* copper in Fm-3m, foreign In atom on the (100) crystal face, unreconstructed, with the step along [011], on the vicinal (9 -1 1) surface with terraces 11.4 Å wide, one In per 7.6 Å of step, with In as an adatom on the terrace: DFT-PBEsol height above the unrelaxed terrace 1.97 Å, shortest In-Cu distance 2.68 Å
* molybdenum in Im-3m, foreign W atom on the (110) crystal face, unreconstructed, with the step along [1-11], on the vicinal (5 4 -1) surface with terraces 11.5 Å wide, one W per 8.1 Å of step, with W as an adatom on the terrace: DFT-PBEsol height above the unrelaxed terrace 1.71 Å, shortest W-Mo distance 2.40 Å